Computed values

With LAK, we obtain for Bi₃SbP₄S₄ (space group P1) (remark: doubtful: it includes the strain energy of another functional's geometry) an energy of mixing ΔE_mix (reference states: SbPS and BiPS, both in space group P1) of -26.53 meV atom⁻¹.